Calculations on substitutional tantalum on the zirconium site in Hf$_3$Zr$_3$FeBi$_2$ (space group P-62m) (doped with 16.7% tantalum) with LDA yield an electronic density of states near the Fermi level (within about 0.4 eV) of 0.868 states/eV per atom.
Calculations on SrPbGe (space group Pnma) with r²SCAN yield an electronic density of states near the Fermi level (within about 0.4 eV) of 0.503 states/eV per atom.